Formula & Space group & Method & Fixed-lattice dE_VBM/dT at room temperature [meV/K] & Fixed-lattice zero-point renormalisation of the valence band edge [meV] & Valence band edge shift at room temperature (fixed lattice) [meV] \\
\hline
Cd4TeSe3 & Pmm2 & r²SCAN & 0.23 & 32 & 87 \\
cubic perovskite RbMgF3 & Pm-3m, no. 221 & r²SCAN & 0.85 & 493 & 628 \\
InAlP2 & I-42d, no. 122 & r²SCAN & 0.17 & 41 & 75 \\
Ag2CdGeS4 & Pmn21 & r²SCAN & 0.07 & 43 & 49 \\